First-principles data

| crystal | space group | case | method | remark | result |
|---|---|---|---|---|---|
| potassium rhodium telluride (KRhTe2) | P-3m1, #164 | (10-10) face, 17.7 Å film | DFT (LDA) | - | ionization potential 4.14 eV |
| lanthanum rhodium gallium silicide (LaRhGa4Si2) | P4/mmm, #123 | - | HISS | - | volume 18.0 Å³ per atom |
| intermetallic TaNb2Co9 | R-3m, #166 | (0001) face, 6.2 Å film | SOGGA | - | density of states within about 0.2 eV of the Fermi level 1.091 states/eV per atom; spin polarisation near the Fermi level -69.43 %; largest spin moment on one atom 0.973 μB |
| intermetallic V2Pd | Fd-3m, #227 | neutral Pd vacancy (Vac(Pd)), 24-atom cell, V-rich | AM05 | doubtful: it includes the strain energy of another functional's geometry | formation energy 3.93 eV |